DFT results

tetragonal CaPt2B2C (space group I4/mmm), neutral Pt-on-B antisite, supercell size: 30 atoms, reference: pure elements / r2SCAN meta-GGA / ΔEf: 2.99 eV
trigonal Ca3Mg2Cu2P4 (space group P-3m1), neutral Cu-on-P antisite (7-fold site), supercell size: 33 atoms, reference: pure elements / DFT (PBEsol) / ΔEf: 3.83 eV
Bi2Sb2S3Te3, neutral vacancy on the Te sublattice (6-fold site) in a sheet, supercell size: 20 atoms, reference: pure elements / r2SCAN meta-GGA / ΔEf: 1.36 eV
tetragonal Ti7Bi (space group I4/mmm), neutral vacancy on the Ti sublattice (next to 2 Bi and 10 Ti), 32-atom supercell, Bi-rich conditions / r2SCAN meta-GGA / ΔEf: 1.80 eV
rhombohedral gallium phosphide (space group R-3m), neutral vacancy on the Ga sublattice, 28-atom supercell, P-rich conditions / DFT (PBEsol) / ΔEf: 2.35 eV
monoclinic Mo3VS5Se3 (space group Pm), neutral vacancy on the Mo sublattice (site 1 of 3), supercell size: 24 atoms, reference: pure elements / DFT-LDA (remark: doubtful: it includes the strain energy of another functional's geometry) / ΔEf: 5.59 eV
monoclinic V2Ru3Ir3 (space group Pm), neutral Ru-on-vanadium antisite (site 1 of 2), supercell size: 32 atoms, reference: pure elements / DFT (PBEsol) / ΔEf: 0.69 eV
Nb6PtAl (space group Pm-3), neutral Nb vacancy, 32-atom cell, from the pure elements / HSE06 hybrid DFT (remark: doubtful: it includes the strain energy of another functional's geometry) / ΔEf: 2.41 eV
Rb2KMnF6 (space group I4/m), neutral F vacancy (4-fold site), 30-atom cell, from the pure elements / r2SCAN meta-GGA / ΔEf: 4.16 eV
Sc4InN5 (space group R-3m), neutral Sc vacancy (site 2 of 2), 30-atom cell, from the pure elements / SevenNet-0 (machine-learned potential) / ΔEf: 7.50 eV
hafnium triselenide, neutral vacancy on the Se sublattice (4-fold site) in a sheet, 32-atom supercell, Hf-rich conditions / r2SCAN meta-GGA (remark: doubtful) / ΔEf: 1.28 eV
tetragonal Nb3In (space group P4/mmm), neutral vacancy on the In sublattice, 32-atom supercell, Nb-rich conditions / PET-MAD-S 1.6 (machine-learned potential) / ΔEf: 2.56 eV
tetragonal ordered IrGa0.75Al0.25 (space group P4/mmm), neutral Ir-on-Ga antisite (site 1 of 2), supercell size: 32 atoms, reference: pure elements / r2SCAN meta-GGA / ΔEf: 2.08 eV
cubic CaYAgAl (space group F-43m), neutral vacancy on the Y sublattice, supercell size: 32 atoms, reference: pure elements / r2SCAN-L (remark: doubtful: it includes the strain energy of another functional's geometry) / ΔEf: 2.34 eV
monoclinic Li2CuRhO4 (space group P2/m), neutral Li-on-Rh antisite, supercell size: 32 atoms, reference: pure elements / DFT (PBEsol) / ΔEf: -0.88 eV
orthorhombic Rb2Mn3Se4 (space group Ibam), neutral vacancy on the Mn sublattice (site 1 of 2), supercell size: 36 atoms, reference: pure elements / r2SCAN+rVV10 (remark: not the ground state; doubtful: it includes the strain energy of another functional's geometry) / ΔEf: 2.50 eV
tetragonal RuNi6Zn (space group P4/mmm), neutral interstitial H atom, supercell size: 32 atoms, reference: pure elements / r2SCAN meta-GGA (remark: doubtful: the cells may be in different spin or electronic states, so their differences needn't come from the stated change) / ΔEf: -0.04 eV
SrRh6SiAs3 (space group P-6m2), neutral Rh interstitial, 33-atom cell, from the pure elements / HSE06 hybrid DFT (remark: doubtful: it includes the strain energy of another functional's geometry) / ΔEf: 3.62 eV
hexagonal ZrTaMo2S8 (space group P-6m2), neutral Mo-on-S antisite (site 2 of 4), supercell size: 36 atoms, reference: pure elements / HSE06 hybrid DFT (remark: doubtful: it includes the strain energy of another functional's geometry) / ΔEf: 4.01 eV
tetragonal Ir5In2Sn5 (space group I4mm), neutral In-on-Ir antisite (9-fold site), supercell size: 36 atoms, reference: pure elements / PET-OMat-S (machine-learned potential) / ΔEf: 2.28 eV
NbMoN2 (space group Pmma), neutral Nb vacancy, 32-atom cell, from the pure elements / r2SCAN+D3(BJ) (remark: doubtful: it includes the strain energy of another functional's geometry) / ΔEf: 2.90 eV
Ga4AlAs2Sb3 (space group Cm), neutral Al-on-Ga antisite (next to 4 Sb), 30-atom cell, from the pure elements / BEEF-vdW (remark: doubtful: it includes the strain energy of another functional's geometry) / ΔEf: 0.04 eV
tetragonal Mg3Pt2Au (space group P4/mmm), neutral Mg-on-Au antisite, supercell size: 54 atoms, reference: pure elements / rev-vdW-DF2 (remark: doubtful: it includes the strain energy of another functional's geometry) / ΔEf: 0.89 eV
trigonal SrRhO6At (space group P312), neutral interstitial H atom, supercell size: 27 atoms, reference: pure elements / DFT (PBEsol) (remark: doubtful: the cell isn't fully relaxed) / ΔEf: 2.23 eV